DFT results

formula & space group & case & theory & result \\
\hline
CdPtF6 & R-3 & Bi substituting for Pt, 1 in 4 & DFT-r2SCAN & net spin magnetic moment per cell 1 μ_B; highest spin magnetic moment among all atomic sites 0.157 μ_B \\
tetragonal VLi₅P₂O₉ & I4/mcm, tetragonal & - & AM05 & highest spin magnetic moment among all atomic sites 1.776 μ_B \\
monoclinic Ge₇Si₉ & Pm, monoclinic & - & GFN1-xTB (tight binding) & calculated largest Eg near the Fermi energy 0.298 eV; calculated HOMO-LUMO gap 0.298 eV \\
cubic BiRbO₃ & Pm-3m, cubic & - & MACE-MPA-0 (machine-learned potential) & V/N 16.6 Å³ per atom \\